First-principles data

Formula; Symmetry; System; Functional; Result
L12 VPd₃; -; lanthanum replacing vanadium, 1 of 8 replaced; SOGGA; "density of states within about 0.4 eV of the Fermi energy 0.894 states/eV per atom; spin polarisation near the Fermi level 69.03 %; highest spin moment of any atom 1.381 μ_B"
Mg5Zn; P4/mmm; neutral H interstitial, 54-atom cell; r2SCAN meta-GGA; largest atomic shift in the host crystal 0.063 Å